When H_i near the interfaces of the Hf$_{0.5}$Zr$_{0.5}$O$_2$/SiO$_2$/Si(001) stack (1.4 Å into the amorphous Hf0.5Zr0.5O2 from interface 3, the second interface of SiO2 with Hf0.5Zr0.5O2, bonded to 1 O at charge +1, bonded to 1 Hf + 1 Zr at charge -1) is calculated with HISS (remark: one site in one model; not converged with the cell's size; the same calculation in HSE06 missed its lab check), the transition level above valence band of Si (+1/-1) is 0.60 eV.

When the reaction O-H* + Ru(dmbd)(CO)3 → O-Ru(CO)3(dmbd·H)* (Ru(dmbd)(CO)3 = tricarbonyl(2,3-dimethylbutadiene)ruthenium) on amorphous TiO2 with 4.1 OH per nm² (1.46 nm² cell) is calculated with rev-vdW-DF2//r²SCAN+rVV10 (remark: r2SCAN+rVV10 missed its lab check on barriers; a lower path may exist; one patch of a glass that a learned potential made), the activation barrier (from the adsorbed state) is 0.76 eV and the transition-state energy (relative to the separated reactants) is -0.05 eV.

When an O atom (neighbours Ga at 1.88 Å (which has 4 O), Zn at 1.94 Å (4 O), Ga at 2.07 Å (5 O)) in a-InGaZnO (In:Ga:Zn = 3:1:2) (defect-free, quenched sample 4) is calculated with LAK ΔSCF on r²SCAN geometries (remark: not checked against measurements; a learned potential made the glass), the core-level O 1s binding-energy shift (relative to its element's mean in the defect-free film) is 0.00 eV.

We ran DFT-HSE06 on a nitrogen substitutional on fluorine (N$_{\mathrm{F}}$) in rhombohedral AlF$_3$ and found that its emission width at 300 K (hole capture at charge -1) is 0.90 eV.

We ran ωB97M-V//PBE0-D3(BJ) on the gas-phase reaction Zn(vinyl)2 → Zn(vinyl) + vinyl (remark: not checked against measurements) and found that its bond dissociation enthalpy at 298 K is 343.1 kJ/mol, its Gibbs energy of reaction at 298 K and 1 bar is 293 kJ/mol, its Gibbs energy of reaction at 500 K and 1 bar is 257 kJ/mol and its Gibbs energy of reaction at 700 K and 1 bar is 221 kJ/mol.

We ran r²SCAN + Landauer transport on F at the (221)[1-10] Σ9 STGB of bcc Mo (interstitial, 1.12 solute atoms per nm²) (remark: this method missed its lab check on pure metals' clean boundaries; may not be converged) and found that its specific resistance added to the clean boundary's is -0.010 fΩ m², its specific resistance is 0.884 fΩ m², its mean electron reflection probability is 51.4 % and its Landauer conductance per area is 0.5816 ×10¹⁵ S/m².

We ran r²SCAN+rVV10 on H2 adsorbed on methylated amorphous SiO2 (a model of SiOCH), with 2.8 Si-CH3 and 1.4 OH per nm², carrying the product of O-H* + Ru(tmm)(CO)3 → O-Ru(CO)3(tmm·H)* (1.45 nm² cell) (remark: one patch of a glass that a learned potential made; the precursor's own reaction is doubtful; the slab may have a lower form) and found that its change in the cell's dipole moment on adsorption (positive if its positive end points outward) is -0.02 e Å, its zero-point correction to the adsorption energy is 0.05 eV and its harmonic entropy of adsorption (250 °C, 1 bar) is -69 J/(mol K).

When a boron substitutional on hafnium (B$_{\mathrm{Hf}}$) in baddeleyite-type HfO$_2$ (charge +1, spin 1, about C1 symmetry, nucleus: O with 3 Hf at 2.08 to 2.18 Å and 1 O at 2.19 Å, 4.69 Å from the atom with the most spin) is calculated with DFT-HSE06 (remark: a lower, rearranged state exists), the isotropic ¹⁷O hyperfine coupling a is -28.4 MHz, the axial ¹⁷O hyperfine coupling b (A∥ = a + 2b) is -25.3 MHz, the quadrupole coupling eQVzz/h of ¹⁷O is -5.52 MHz, the field-gradient asymmetry η is 0.42, the net spin on the atom (in its Voronoi cell) is 0.310 electrons and the net s spin on the atom (in its PAW sphere) is 0.009 electrons.

When Li dissolved in cubic Rh (space group Fm-3m) is calculated with RPBE on r²SCAN geometries (remark: the same calculation in r2SCAN missed its lab check on differences between solutes), the equilibrium activation energy of diffusion by vacancies, from its most stable site is 3.24 eV.

When charge-compensated Lu-doped Hf$_{0.5}$Zr$_{0.5}$O$_2$, space group Pbcn (No. 60), 6.25% cation-site doping, 1.56% of O sites vacant (stress-free, one quasi-random Hf15Zr15Lu2O63 cell) is calculated with HSE06 on r²SCAN+rVV10 geometries (remark: not checked against measurements), the energy relative to the polar Pca21 phase is 55.9 meV per formula unit.

We ran RPA on the Σ9 (221)[1-10] symmetric tilt grain boundary in diamond-cubic Si (remark: not checked against measurements; a coarse k-mesh) and found that its grain boundary energy is 0.255 J/m².

We ran r²SCAN+rVV10//rev-vdW-DF2 on CH$_3$CHCH$_2$_ad → CH$_2$CHCH$_2$_ad + H_ad on IrSi (011) (Si-terminated, axes b < a < c) (remark: not checked against measurements) and found that its reaction energy (each species adsorbed separately) is -0.35 eV.

When an O atom (bonded to 2 In and 1 Ga at 1.86 to 2.18 Å) in amorphous In-Ga oxide (In:Ga = 1:2) (defect-free, quenched sample 2) is calculated with DFT-r2SCAN (remark: such values missed their lab check; a learned potential made the glass), the quadrupole coupling C_Q of ¹⁷O is 5.33 MHz and the field-gradient asymmetry η is 0.47.

We ran transition-state theory on rev-vdW-DF2//r²SCAN+rVV10 on (dimethylamino)trimethylsilane adsorbed on (2×2)-O/Ru(0001) with 1/4 ML of O at hcp sites (1.01 nm² cell) (remark: not checked against measurements) and found that its Arrhenius activation energy of molecular desorption (250 °C) is 0.83 eV, its log10 of the rate constant of molecular desorption in s⁻¹ (150 °C) is 8.6, its log10 of the rate constant of molecular desorption in s⁻¹ (250 °C) is 10.6, its log10 of the rate constant of molecular desorption in s⁻¹ (350 °C) is 11.8 and its log10 of the rate constant of molecular desorption in s⁻¹ (450 °C) is 12.7.

We ran HSE06 on r²SCAN geometries on an O atom (bonded to 2 Ga and 1 Zn; 1.71 Å from the defect) at interstitial H (charge -1; as a hydroxyl; nearest metals Zn at 2.4 Å, Zn at 2.5 Å, Zn at 2.6 Å, Zn at 2.8 Å and Ga at 2.8 Å) in a-Ga-Zn-O (cation ratio Ga:Zn = 2:1) (remark: such values missed their lab check; a learned potential made the glass; metals trap two of the electrons, and in HSE06 such forms are almost never as stable as charge +1; includes a lasting rearrangement of the glass) and found that its quadrupole coupling C_Q of ¹⁷O is 4.30 MHz.

When inward diffusion of F at the Al/Sc-terminated Al3Sc(111) surface (1.1 F atoms/nm², from its most stable site up to 2.15 Å deep to that 2.15 to 4.3 Å deep) is calculated with r²SCAN+rVV10 + harmonic transition-state theory on rescaled rev-vdW-DF2 geometries and vibrations (remark: not checked against measurements), the log10 of the rate constant in s⁻¹ (200 °C) is 8.4, the log10 of the rate constant in s⁻¹ (300 °C) is 9.1 and the log10 of the rate constant in s⁻¹ (400 °C) is 9.6.

We ran ωB97M-V//r²SCAN+rVV10 on SiF2 adsorbed on amorphous Al2O3 with 7.2 OH per nm² (coverage 0.90 per nm², intact) (remark: not checked against measurements; one small patch, and a learned potential made the glass; the surface is metastable, as it has a lower form; a bond of the surface opens) and found that its adsorption energy (negative if bound) is -1.76 eV.

When interstitial H near the interface of Si3N4 on the polar faces of Al0.25Ga0.75N (5.4 Å into the amorphous Si3N4 from interface 2, the N face, (000-1), of Al0.25Ga0.75N against Si3N4, bonded to 1 N at charge +1, bonded to 1 Si at charge -1) is calculated with DFT-r2SCAN (remark: one site in one model; not converged with the cell's size; the same calculation in HSE06 missed its lab check), the transition level above valence band of Al0.25Ga0.75N (+1/-1) is 2.73 eV.

When an In atom (bonded to 6 O at 2.09 to 2.30 Å) in a-InGaZnO (In:Ga:Zn = 2:2:1) (defect-free, quenched sample 8) is calculated with DFT-r2SCAN (remark: such values missed their lab check, which had only other elements; a learned potential made the glass), the quadrupole coupling C_Q of ¹¹⁵In is -193 MHz and the field-gradient asymmetry η is 0.17.

When an In atom (bonded to 6 O; to 5 O without the defect; 3.20 Å from the defect) at interstitial H (charge -1; as a hydroxyl; nearest metals Ga at 2.4 Å, In at 2.5 Å, In at 2.7 Å, In at 2.9 Å and In at 3.1 Å) in amorphous InGaZnO4 is calculated with DFT-r2SCAN (remark: such values missed their lab check, which had only other elements; a learned potential made the glass; metals trap two of the electrons, and in HSE06 such forms are almost never as stable as charge +1; includes a lasting rearrangement of the glass), the quadrupole coupling C_Q of ¹¹⁵In is -216 MHz and the field-gradient asymmetry η is 0.56.

We ran ωB97M-V/SMD//B3LYP-D4 on the aqueous cleavage of the Si-O bond of SiH2(OSiH3)-OSiH3 (a cluster model of hydrogen silsesquioxane) by H3PO4 (3 further explicit waters, etchant at 1 mol/L, associative path) (remark: this method missed its lab check) and found that its Gibbs energy of the reactant complex relative to the separated reactants (25 °C) is 30.9 kJ/mol, its Gibbs energy of the first transition state relative to the separated reactants (Si-O forms, 25 °C) is 66.6 kJ/mol, its Gibbs energy of the first intermediate relative to the separated reactants (adduct, 25 °C) is 65.5 kJ/mol, its Gibbs energy of the second transition state relative to the separated reactants (H transfer, 25 °C) is 69.1 kJ/mol, its Gibbs energy of the second intermediate relative to the separated reactants (adduct, 25 °C) is 60.4 kJ/mol and its Gibbs energy of the product complex relative to the separated reactants (25 °C) is 42.2 kJ/mol.

We ran r²SCAN-D4/SMD//B3LYP-D4 on the aqueous cleavage of the Ge-Ge bond of GeH2(GeH3)-GeH3 (a cluster model of germanium) by HF with HCl (3 further explicit waters, etchant at 1 mol/L, its parts already together, direct path with no adduct) (remark: this method missed its lab check; the change with temperature is unreliable; ωB97M-V's barriers for Ge and SiGe are far above those from measured etch rates) and found that its log10 of the Eyring rate per bond in s⁻¹ (80 °C, 1 mol/L of preassociated etchant) is -11.1.

When an O atom (bonded to 1 In, 1 Ga and 1 Zn; 2.98 Å from the defect) at an O vacancy holding one H (charge -1; as H on metal; the missing O was bonded to 1 In, 2 Ga and 1 Zn; nearest metals Ga at 1.6 Å, In at 1.8 Å, Ga at 2.1 Å, Zn at 2.6 Å and Zn at 3.6 Å) in a-InGaZnO (In:Ga:Zn = 1:2:1) is calculated with DFT-r2SCAN (remark: such values missed their lab check; a learned potential made the glass; metals trap two of the electrons, and in HSE06 such forms are almost never as stable as charge +1), the quadrupole coupling C_Q of ¹⁷O is 4.79 MHz and the field-gradient asymmetry η is 0.79.

When the gas-phase reaction InCl2(NHiPr) → InHCl2 + HN=CMe2 is calculated with transition-state theory on CCSD(T)//PBE0-D3(BJ) (remark: not checked against measurements), the log10 of the high-pressure rate constant in s⁻¹ (200 °C) is -2.6, the log10 of the high-pressure rate constant in s⁻¹ (300 °C) is 0.1 and the log10 of the high-pressure rate constant in s⁻¹ (400 °C) is 2.1.